DFT results

| compound | method | remark | result |
|---|---|---|---|
| Ir adatom at a close-packed Ta(110) step | transition-state theory on r2SCAN+rVV10 with PBEsol's prefactor | this method missed its lab check on barriers; the program warned about an electronic state; the slab's magnetism may be an artefact | rate per path of hopping on the terrace (25 °C) 0.054 s⁻¹; rate per path of hopping on the terrace (100 °C) 26 s⁻¹; rate per path of hopping on the terrace (250 °C) 30000 s⁻¹; rate per path of hopping on the terrace (400 °C) 1.5e+06 s⁻¹ |
| one adsorbed Ir atom at an A-type step (square microfacet) of Ir(111) with an alternating Ir–Ti step edge | transition-state theory on RPBE with r2SCAN+rVV10's prefactor | the same calculation in r2SCAN+rVV10 missed its lab check on barriers; the added element's arrangement is assumed | rate per path of hopping on the terrace (25 °C) 27000 s⁻¹; rate per path of hopping on the terrace (100 °C) 1.1e+06 s⁻¹; rate per path of hopping on the terrace (250 °C) 7e+07 s⁻¹; rate per path of hopping on the terrace (400 °C) 7.2e+08 s⁻¹ |
| isolated Cu adatom at an In-alloyed B-type step edge on Cu(111) (In in alternate edge sites) | transition-state theory on r2SCAN+rVV10 | this method missed its lab check on barriers; the adatom is metastable, as it's lower once it enters or rearranges the surface; the added element's arrangement is assumed; only a scale, as the barrier is under 3 kT | rate per path of hopping on the terrace (25 °C) 2.8e+11 s⁻¹; rate per path of hopping on the terrace (100 °C) 4.1e+11 s⁻¹; rate per path of hopping on the terrace (250 °C) 6.5e+11 s⁻¹; rate per path of hopping on the terrace (400 °C) 8.3e+11 s⁻¹ |
| isolated Ru adatom at the A step of stepped Ru(0001), the step having a square microfacet and Cu in every third edge site | transition-state theory on PBEsol | the same calculation in r2SCAN+rVV10 missed its lab check on barriers; the added element's arrangement is assumed | rate per path of hopping on the terrace (25 °C) 0.0076 s⁻¹; rate per path of hopping on the terrace (100 °C) 6.7 s⁻¹; rate per path of hopping on the terrace (250 °C) 15000 s⁻¹; rate per path of hopping on the terrace (400 °C) 1.1e+06 s⁻¹ |
| single Au adatom at an A step (with a square microfacet) of Co(0001) | transition-state theory on r2SCAN+rVV10 with RPBE's prefactor | this method missed its lab check on barriers | rate per path of hopping on the terrace (25 °C) 1.5e+10 s⁻¹; rate per path of hopping on the terrace (100 °C) 3.4e+10 s⁻¹ |
| adsorbed Ir monomer at a type-B step (triangular microfacet) on Rh(111) | transition-state theory on RPBE with PBEsol's prefactor | the same calculation in r2SCAN+rVV10 missed its lab check on barriers; the adatom is metastable, as it's lower once it enters or rearranges the surface | rate per path of hopping on the terrace (25 °C) 1.4e+08 s⁻¹; rate per path of hopping on the terrace (100 °C) 9.6e+08 s⁻¹; rate per path of hopping on the terrace (250 °C) 8.7e+09 s⁻¹; rate per path of hopping on the terrace (400 °C) 2.9e+10 s⁻¹ |
| Ni monomer at an A step, the kind with square microfacets, on Ni(111) | transition-state theory on r2SCAN+rVV10 with RPBE's prefactor | this method missed its lab check on barriers | rate per path of hopping on the terrace (25 °C) 1.5e+10 s⁻¹; rate per path of hopping on the terrace (100 °C) 4e+10 s⁻¹ |
| Ag adatom at a close-packed Mo(110) step | transition-state theory on RPBE with r2SCAN+rVV10's prefactor | the same calculation in r2SCAN+rVV10 missed its lab check on barriers; only a scale, as the barrier is under 3 kT | rate per path of hopping on the terrace (250 °C) 3.9e+10 s⁻¹; rate per path of hopping on the terrace (400 °C) 7.3e+10 s⁻¹ |
| a single Re adatom at an A step (with a square microfacet) of Re(0001) | transition-state theory on RPBE with r2SCAN+rVV10's prefactor | the same calculation in r2SCAN+rVV10 missed its lab check on barriers | rate per path of hopping on the terrace (25 °C) 160 s⁻¹; rate per path of hopping on the terrace (100 °C) 18000 s⁻¹; rate per path of hopping on the terrace (250 °C) 4.1e+06 s⁻¹; rate per path of hopping on the terrace (400 °C) 8.3e+07 s⁻¹ |